crystal	space group	theory	remark	LaLuO3–LaScO3 mixing energy (P3m1 endmembers as reference) [meV atom⁻¹]
trigonal La2LuScO6	P3m1	DFT (r2SCAN)	doubtful: the cell and its end members may not have kept one structure	4.140